rev-vdW-DF2 run on NMe3 adsorbed on bare Mo(110), molecular adsorption, coverage 0.89 nm⁻² (remark: the same calculation in r2SCAN+rVV10 missed its lab check) finished: adsorption energy (negative if bound) = -1.18 eV
HSE06-D3//r²SCAN+rVV10 run on MeSH adsorbed on amorphous SiO2 with 4.1 OH per nm², molecular adsorption, coverage 0.69 nm⁻² (remark: the same calculation in r2SCAN+rVV10 missed its lab check; one small patch, and a learned potential made the glass; the surface is metastable, as it has a lower form) finished: adsorption energy (negative if bound) = -0.72 eV
r²SCAN+rVV10//rev-vdW-DF2 run on NH3 adsorbed on Ru(0001) precovered with 1.3 dmpd per nm², 1.59 nm² cell, dmpd: 2,4-dimethylpentadienyl (remark: the same calculation in rev-vdW-DF2 missed its lab check on clean surfaces) finished: adsorption energy (negative if bound) = -0.97 eV
HSE06-D3//r²SCAN+rVV10 run on Si2Cl6 on the chlorinated monoclinic HfO2(-111) slab, terminal Cl at 2.3 nm⁻² and bridging Cl at 6.9 nm⁻², molecular adsorption, coverage 0.76 nm⁻² (remark: not checked against measurements) finished: adsorption energy (negative if bound) = -0.67 eV
RPBE-D3//r²SCAN+rVV10 run on ClF3 adsorbed on amorphous Al2O3 with 7.2 F per nm², coverage 0.90 per nm², intact (remark: not checked against measurements; partly dissociated, with a bond stretched by over 18%; one small patch, and a learned potential made the glass; the surface is metastable, as it has a lower form; a bond of the surface opens) finished: adsorption energy (negative if bound) = -1.19 eV
r²SCAN+rVV10//rev-vdW-DF2 run on SiCl3N(CH3)2 adsorbed on Si-terminated tetragonal MoSi2(112) (remark: the same calculation in rev-vdW-DF2 missed its lab check) finished: adsorption energy (negative if bound) = -1.04 eV, formation energy (against CH4(g), NH3(g), SiH4(g), HCl(g) and H2(g)) = -2.05 eV
ωB97M-V//r²SCAN+rVV10 run on SiMe3Cl adsorbed on β-Si3N4(0001) with 6.0 F and 6.0 NH per nm², molecular adsorption, coverage 0.67 nm⁻² (remark: not checked against measurements) finished: adsorption energy (negative if bound) = -0.49 eV
r²SCAN+rVV10 run on CH4 on mono-Cl-terminated Si(100)-(2×1), both dimer atoms carrying one Cl each, molecular adsorption, coverage 0.85 nm⁻² (remark: not checked against measurements) finished: adsorption energy (negative if bound) = -0.11 eV
optB88-vdW//rev-vdW-DF2 run on HI adsorbed on the Al/Ir-terminated IrAl(110) surface (remark: the same calculation in rev-vdW-DF2 missed its lab check) finished: adsorption energy (negative if bound) = -0.59 eV
HSE06-D3//r²SCAN+rVV10 run on Co(CO)3(NO) on clean anatase TiO2(101), molecular adsorption, coverage 0.86 nm⁻² (remark: not checked against measurements) finished: adsorption energy (negative if bound) = -0.76 eV
ωB97M-V//r²SCAN+rVV10 run on SiH3(NEt2) adsorbed on Si0.5Ge0.5(100)-(2×1), with one H on each dimer atom, coverage 0.82 per nm², intact (remark: not checked against measurements; one random arrangement of the alloy) finished: adsorption energy (negative if bound) = -0.60 eV
RPBE//rev-vdW-DF2 run on Al(CH3)3 adsorbate on the NiAl(110) slab with mixed Al–Ni termination and a pre-existing adlayer of 3.2 CH2CHCH2 units per nm², 0.94 nm² surface supercell (remark: the same calculation in rev-vdW-DF2 missed its lab check on clean surfaces) finished: adsorption energy (negative if bound) = 0.91 eV
RPBE//rev-vdW-DF2 run on adsorbed CH3NCCH2 on Si-terminated NiSi2(111) (remark: the same calculation in rev-vdW-DF2 missed its lab check) finished: adsorption energy (negative if bound) = -1.09 eV, formation energy (against CH4(g), NH3(g) and H2(g)) = 4.28 eV
RPBE-D3//r²SCAN+rVV10 run on Zr(NMe2)4 adsorbed on fluorinated β-Ga2O3(010), with 2.9 terminal F and 8.7 bridging F per nm², coverage 0.73 per nm², intact (remark: not checked against measurements; the surface is metastable, as it has a lower form; a bond of the surface opens) finished: adsorption energy (negative if bound) = -3.19 eV
RPBE//rev-vdW-DF2 run on HCHO adsorbed on Ir(111) precovered with 1.9 (MeCp) per nm², 1.61 nm² cell (remark: the same calculation in rev-vdW-DF2 missed its lab check on clean surfaces) finished: adsorption energy (negative if bound) = -0.12 eV
vdW-DF2 run on AlMe2(OiPr) adsorbed on bare W(110), molecular adsorption, coverage 0.88 nm⁻² (remark: the same calculation in r2SCAN+rVV10 missed its lab check; counts from the monomer, though the vapour can be largely dimers; at best metastable, as a reacted form is lower in r2SCAN+rVV10) finished: adsorption energy (negative if bound) = -1.67 eV